Simulation summary

At the r²SCAN, from the optical spectrum level, SrY2Te3 in Immm shows a free-carrier plasma frequency ωp of 4.27 eV.

At the r²SCAN+rVV10, from the optical spectrum level, BaCuSbH in P4/nmm, No. 129 shows a free-carrier plasma frequency ωp of 3.54 eV.

According to r²SCAN, from the optical spectrum, W₄N₈H₇ in R3m, No. 160 has a free-carrier plasma frequency ωp of 2.02 eV.

At the r²SCAN, from the optical spectrum level, LiHg2Cd4Ga in I4/mcm shows a free-carrier plasma frequency ωp of 5.32 eV.